formula & symmetry & case & functional & remark & result \\
\hline
monoclinic HfO$_2$ & - & substitutional N impurity at the O site, on the O site with 3 Hf neighbours at a mean 2.08 Å, net spin 1 μB at charge 0 and 0 μB at charge -1, in a metastable form at charge -1 & DFT-r2SCAN & one charge is never the lowest (negative U) & ΔQ (0/-1) 2.71 amu^½ Å; largest shift in atomic position between the relaxed 0 and -1 charge states 0.13 Å \\
β-Si$_3$N$_4$ & - & interstitial Pt, net spin 0 μB at charge 0 and 1 μB at charge -1 & DFT-HSE06 & one charge is never the lowest (negative U) & ΔQ (0/-1) 1.76 amu^½ Å; largest shift in atomic position between the relaxed 0 and -1 charge states 0.18 Å \\
diamond cubic Si & Fd-3m & interstitial As, net spin 1 μB at charge 0 and 0 μB at charge -1 & HISS & - & ΔQ (0/-1) 5.45 amu^½ Å; largest shift in atomic position between the relaxed 0 and -1 charge states 0.60 Å \\
4H-SiC & #186 & N–H defect pair ($\mathrm{N_{C}}$–$\mathrm{H_{i}}$), on the quasi-cubic site of C, net spin 1 μB at charge +1 and 0 μB at charge 0 & DFT-HSE06 & one charge is never the lowest (negative U) & ΔQ (+1/0) 1.17 amu^½ Å; largest shift in atomic position between the relaxed +1 and 0 charge states 0.26 Å \\